First-principles data

1T-manganese diselenide was studied in r2SCAN+rVV10, where its computed energy gap equals 0.00 eV. Within HISS, Fe2CoPtNi2 [P4mm] (-2.4% biaxial strain in the (110) plane) (remark: doubtful: it relaxed to a cell whose proportions differ from the given one's by over 8%) is found to have a computed energy gap of 0.00 eV. rhombohedral BaSeSO6 [R3, No. 146] (+0.8% biaxial strain in the (0001) plane) was studied in MGGAC, where its computed energy gap equals 5.09 eV. orthorhombic Cu3TaS2Te2 [Cmm2, No. 35] was studied in hybrid DFT (HSE06), where its computed energy gap equals 1.95 eV.